DFT results

We ran r²SCAN+rVV10 on RbNaScCl5 [C2/c] and found that its field gradient Vzz (Rb) is -3.65 ×10²¹ V/m², its field gradient's asymmetry (Rb) is 0.48, its quadrupole coupling size (Rb) is 11.8 MHz, its highest NQR line (Rb) is 6.10 MHz, its field gradient Vzz (Na) is 0.89 ×10²¹ V/m² and its field gradient's asymmetry (Na) is 0.35.
When CeCo5P3 [Pnma] is calculated with r2SCAN, the electrons per atom (filled shells, Ce 5d) is 2.9, the band centre from the valence band top (filled shells, Ce 5d) is -3.75 eV, the electrons per atom (filled shells, Ce 4f) is 1.1, the band centre from the valence band top (filled shells, Ce 4f) is -1.23 eV, the electrons per atom (filled shells, Co 3d) is 7.9 and the band centre from the valence band top (filled shells, Co 3d) is -2.35 eV.
We ran r2SCAN on CaTa4O8 [Cm] (remark: metallic, and in good metals electrons carry most of the heat) and found that its bulk over shear modulus is 1.70, its longitudinal sound speed is 6.12 km/s, its transverse sound speed is 3.52 km/s, its mean sound speed is 3.90 km/s, its Debye temperature is 505 K and its minimum lattice thermal conductivity is 1.4 W/(m K).
When AuIrTe4 [P2/m] is calculated with r²SCAN+rVV10, the mean Bader basin volume (Au) is 24.0 Å³, the mean Bader basin volume (Ir) is 20.4 Å³ and the mean Bader basin volume (Te) is 28.7 Å³.